Simulation summary

Crystal	Symmetry	Case	Theory	Remark	Result
hexagonal Sc2AlN	P63/mmc	aluminum-site zinc (ZnAl), 1 in 8	TASK	-	average DOS within approximately ±0.4 eV of the Fermi level 0.461 states/eV per atom
tetragonal Ni4Cu5(100) surface	I4/mmm	11.2 Å film	DFT (PBEsol)	-	magnetization M 0.14 μB/atom
trigonal In2Sn7(10-11) surface	P-31m	8.5 Å film	HSE12s+SOC	-	average DOS within approximately ±0.2 eV of the Fermi level 0.463 states/eV per atom
tetragonal Nb4CrSi3(101) surface	I4/mcm	8.8 Å film	DFT (PBEsol)	-	average nearest-neighbor distance ⟨d_NN⟩ 2.487 angstrom; film thickness (nucleus to nucleus) 7.408 angstrom; minimum atomic pair distance r_min 2.134 angstrom
low-cristobalite aluminium orthophosphate	-	aluminum-site lead (PbAl), 1 in 4	DFT-LDA	doubtful: it includes the strain energy of another functional's geometry	substitutional energy 6.85 eV
alpha-CTa2	P-3m1	neutral missing carbon atom (VC), 27-atom cell, Ta-rich	PET-OMAD-S (machine-learned potential)	-	defect formation energy 0.60 eV
TaNb2C2	R-3m	-	PET-OMat-S (machine-learned potential)	-	incompressibility 243 GPa
monoclinic PdGa3Sn(010) surface	P21/m	7.8 Å film	HSEsol	-	computed energy gap 0.00 eV
hexagonal Ta2W2MoN5	P-6m2	-	OFR2	-	average DOS within approximately ±0.4 eV of the Fermi level 0.380 states/eV per atom
tetragonal Zr2TaNb2VN2	I4mm	-	SevenNet-l3i5 (machine-learned potential)	-	Hill shear modulus 61.83 GPa; Young's modulus (Voigt–Reuss–Hill average) 167.8 GPa; Γ-point frequency of the computational cell's topmost phonon branch 641.6 1/cm; energy of mixing ΔE_mix (reference states: ZrTaNbN and ZrNbVN, both in space group P4mm) 8.393 meV/atom; Voigt-Reuss-Hill Poisson ratio ν_VRH 0.357; polycrystalline longitudinal sound velocity 5.678 km s⁻¹
W3ReSe8	Imm2	S substituting for Se (site 4 of 4), 1 in 16	r2SCAN+rVV10	-	average DOS within approximately ±0.4 eV of the Fermi level 0.168 states/eV per atom
cubic HfZrMoIr	F-43m	-	MACE-MPA-0 (machine-learned potential)	-	lowest zone-center optical phonon frequency (negative if imaginary) 123.8 1/cm
Cd4MnSe4Te	I-4	neutral Te-on-Se antisite, 30-atom cell	r2SCAN+rVV10	-	net magnetic moment of the simulation cell (spin only) 15 Bohr magnetons; largest local magnetic moment (spin contribution) 4.474 Bohr magnetons
tetragonal Sc5RhAu4(110) surface	P4/mmm	4.7 Å film	DFT (PBEsol)	-	computed energy gap 0.00 eV
rhombohedral Pd5Ni	R32	-	r2SCAN meta-GGA	-	a-axis length 4.695 angstrom; lattice constant c 13.63 angstrom
Ba2HgSb2	Cmc21	neutral Sb vacancy (6-fold site), 30-atom cell, from the pure elements	SG4	doubtful: it includes the strain energy of another functional's geometry	defect formation energy 1.60 eV
orthorhombic WMo2Si6(001) surface	Fmmm	6.8 Å film	HSE06 hybrid DFT	-	WF 4.21 eV
orthorhombic YCu3Ga2	Cmmm	-	vdW-DF-C09	-	average DOS within approximately ±0.4 eV of the Fermi level 0.371 states/eV per atom
CuAgHPS4	P1	-	PET-OMat-S (machine-learned potential)	-	volume 18.9 Å3/atom
monoclinic RuBiAs(001) surface	P21/c	9.0 Å film	vdW-DF2	-	WF 4.80 eV
rhombohedral SrHgO2	R-3m	-	r2SCAN meta-GGA	-	a-axis length 3.840 angstrom; lattice constant c 19.18 angstrom
trigonal In3Cu2Co2Sb3(11-20) surface	P3m1	4.1 Å film	BEEF-vdW	-	WF 4.42 eV
Ba2TeH2	I4/mmm	(101) surface, 12.4 Å film	DFT (PBEsol)	-	computed lowest direct band-gap energy E_dir 1.681 eV
hexagonal Pd6Sn2Te	P-62m	neutral missing palladium atom (VPd) (12-fold site), 27-atom cell	HSE06 hybrid DFT	-	average DOS within approximately ±0.4 eV of the Fermi level 0.313 states/eV per atom